{"compound": "Ga₂TaBiO₈", "space_group": "No. 65", "method": "SevenNet-l3i5 (machine-learned potential)", "B0 [GPa]": 168}
{"compound": "Ca₂Rh₃Cu₂B₄", "space_group": "No. 69", "method": "DFT (PBEsol)", "B0 [GPa]": 146}
{"compound": "Ta2MoN3", "space_group": "R32", "method": "HSE06 hybrid DFT", "B0 [GPa]": 377}
{"compound": "Cu₂InAlO₄", "space_group": "No. 10", "method": "r2SCAN meta-GGA", "B0 [GPa]": 162}
{"compound": "Ti₂AgAl₃", "space_group": "No. 65", "method": "HSE12", "B0 [GPa]": 119}
{"compound": "GaAl₂P₂N", "space_group": "No. 44", "method": "r2SCAN meta-GGA", "B0 [GPa]": 112}
{"compound": "Li₂Na₂ZrS₃Se", "space_group": "No. 1", "method": "PET-OMat-S (machine-learned potential)", "B0 [GPa]": 12}
{"compound": "CdSbO₂F", "space_group": "No. 11", "method": "HSE06+D3(BJ)", "remark": "doubtful: the cell is unstable against strain in DFT", "B0 [GPa]": 61}
{"compound": "Mg₂Pb₂PAs₃", "space_group": "No. 5", "method": "DFT (PBEsol)", "B0 [GPa]": 47}
{"compound": "Ta₄C₃O", "space_group": "No. 221", "method": "SevenNet-0 (machine-learned potential)", "B0 [GPa]": 308}
{"compound": "Cu₂HgSiSTe₂Se", "space_group": "No. 8", "method": "PET-OMat-S (machine-learned potential)", "B0 [GPa]": 48}
{"compound": "BaZnAlSi₂", "space_group": "No. 119", "method": "PET-MAD-S 1.6 (machine-learned potential)", "B0 [GPa]": 63}
{"compound": "CaF₂", "space_group": "No. 225", "method": "PET-OMAD-S (machine-learned potential)", "B0 [GPa]": 83, "expt.": "bulk modulus 86 GPa (fluorite, equation of state)"}
{"compound": "LiClF₂", "space_group": "No. 12", "method": "PET-MAD-S 1.6+D3(BJ) (machine-learned potential)", "B0 [GPa]": 38}
{"compound": "VMoIrCu", "space_group": "Pmmm", "method": "DFT (PBEsol)", "B0 [GPa]": 265}
{"compound": "AuSnBi", "space_group": "No. 216", "method": "DFT (PBEsol)", "B0 [GPa]": 76}